Computed values

formula & symmetry & theory & number of 5s electrons per tin atom in filled states & DOS-weighted average of E − E_F over occupied Sn 5s states [eV] & number of 5p electrons per tin atom in filled states & DOS-weighted average of E − E_F over occupied Sn 5p states [eV] \\
\hline
orthorhombic La4Sn3Zn & Pmm2, No. 25 & r²SCAN & 1.4 & -7.26 & 2.9 & -1.97 \\